Simulation summary

| Formula | Space group | Case | Functional | Substitution energy E$_{sub}$ [eV] |
|---|---|---|---|---|
| indium gallium phosphide InGa$_{5}$P$_{6}$ | Pmm2 | cadmium dopant on a gallium site (site 3 of 3), 1/10 substitution | PBEsol | 1.45 |